With ωB97M-V with measured sublimation enthalpies, we obtain for the reaction Rh(CH2CHCH2)(CO)2(g) + 3 NH3(g) → Rh(s) + 3 HCN(g) + 2 CO(g) + 11/2 H2(g) (remark: this method missed its lab check) a reaction enthalpy at 298 K of 5.31 eV.
With CCSD(T) with measured sublimation enthalpies, we obtain for the reaction 1/2 Al(CH3CH(CH2)CH3)3(g) + IrCl(CO)3(g) → Ir(s) + 1/2 Al(CH3CH(CH2)CH3)Cl2(g) + CH3C(CH2)CH3(g) + 3 CO(g) + 1/2 H2(g) a reaction enthalpy at 298 K of 0.78 eV.
Calculations on the reaction Co(acac)2(g) + 2 SiH2I2(g) → CoSi2(s) + 3/2 CH3CCC(CH3)O(g) + 5/2 CO(g) + 5/2 H2(g) + 4 HI(g) (acac: acetylacetonate) with ωB97M(2) with measured sublimation enthalpies and rev-vdW-DF2's formation energy of the solid (remark: the same calculation in ωB97M-V missed its lab check) yield a reaction enthalpy at 298 K of 6.47 eV.
With ωB97M-V with measured sublimation enthalpies, we obtain for the reaction Ni(CH2CHCH2)2(g) → Ni(s) + 2 C2H2(g) + 2 CH3(g) (remark: this method missed its lab check) a reaction enthalpy at 298 K of 5.30 eV.
Calculations on the reaction NiCp(NO)(g) + 1/2 Si2Cl6(g) + 9/2 H2(g) → NiSi(s) + CpH(g) + 3 HCl(g) + NH3(g) + H2O(g) with CCSD(T) with measured sublimation enthalpies and rev-vdW-DF2's formation energy of the solid yield a reaction enthalpy at 298 K of -2.12 eV.
With ωB97M(2) with measured sublimation enthalpies and rev-vdW-DF2's formation energy of the solid, we obtain for the reaction 1/2 [ScBr3]2(g) + 7/2 Si2Cl6(g) → ScSi(s) + 3 SiBrCl3(g) + 3 SiCl4(g) (remark: the same calculation in ωB97M-V missed its lab check) a reaction enthalpy at 298 K of 0.68 eV.
Calculations on the reaction 2 Ni(iPr-amd)2(g) + 7 Al(CH3)3(g) → Ni2Al3(s) + 4 Al(iPr-amd)(CH3)2(g) + 13 CH3(g) (iPr-amd: N,N'-diisopropylacetamidinate) with ωB97M(2) with measured sublimation enthalpies and rev-vdW-DF2's formation energy of the solid (remark: the same calculation in ωB97M-V missed its lab check) yield a reaction enthalpy at 298 K of 11.33 eV.
Calculations on the reaction Ti(N(CH3)2)4(g) + Si2H6(g) → TiSi2(s) + 2 HN(CH3)2(g) + 2 CH3NCH2(g) + 3 H2(g) with CCSD(T) with measured sublimation enthalpies and rev-vdW-DF2's formation energy of the solid yield a reaction enthalpy at 298 K of 1.52 eV.
Calculations on the reaction Mo(C6H6)2(g) + 8/3 SiH3Cl(g) → MoSi2(s) + 2 C6H6(g) + 2/3 SiCl4(g) + 4 H2(g) with CCSD(T) with measured sublimation enthalpies and rev-vdW-DF2's formation energy of the solid yield a reaction enthalpy at 298 K of -3.73 eV.
Calculations on the reaction Cu(hfac)2(g) + 21/4 O3(g) → Cu(s) + 5/2 CF4(g) + 7/4 CO2(g) + 23/4 CO(g) + 21/4 O2(g) + 2 HF(g) (hfac: hexafluoroacetylacetonate) with ωB97M-V with measured sublimation enthalpies (remark: this method missed its lab check) yield a reaction enthalpy at 298 K of -20.38 eV.
With CCSD(T) with measured sublimation enthalpies and rev-vdW-DF2's formation energy of the solid, we obtain for the reaction 5/2 AlH3(N(CH3)3)(g) + 1/4 [CuCl]4(g) → CuAl2(s) + 1/2 AlHCl2(g) + 5/2 N(CH3)3(g) + 7/2 H2(g) a reaction enthalpy at 298 K of -0.87 eV.
With ωB97M-V with measured sublimation enthalpies, we obtain for Mo(s) formation from Mo(C₆H₆)₂(g) and 6 NH₃(g) with 6 HCN(g) and 6 CH₄(g) as by-products (remark: this method missed its lab check) a reaction enthalpy at 298 K of 3.06 eV.
With ωB97M-V with measured sublimation enthalpies, we obtain for the reaction WH2Cp2(g) + 10 H2O(g) → W(s) + 10 CO(g) + 16 H2(g) (remark: this method missed its lab check) a reaction enthalpy at 298 K of 10.94 eV.
With ωB97M-V with measured sublimation enthalpies and rev-vdW-DF2's formation energy of the solid, we obtain for the reaction 5 Ti(N(CH3)2)4(g) + 2 Si2Cl6(g) → Ti5Si4(s) + 20 CH3NCH2(g) + 4 H2(g) + 12 HCl(g) (remark: this method missed its lab check) a reaction enthalpy at 298 K of 28.23 eV.
With CCSD(T) with measured sublimation enthalpies and rev-vdW-DF2's formation energy of the solid, we obtain for the reaction Ti(N(CH3)2)2Cl2(g) + 1/2 [AlCl3]2(g) + 5/2 H2(g) → TiAl(s) + HN(CH3)2(g) + CH3NCH2(g) + 5 HCl(g) a reaction enthalpy at 298 K of 7.59 eV.
Calculations on the reaction 5 Ti(CH3)2Cp2(g) + 9 SiH2Cl2(g) → Ti5Si3(s) + 10 CpH(g) + 6 SiHCl3(g) + 10/3 CH3CH2CH3(g) + 8/3 H2(g) with ωB97M-V with measured sublimation enthalpies and rev-vdW-DF2's formation energy of the solid (remark: this method missed its lab check) yield a reaction enthalpy at 298 K of -2.08 eV.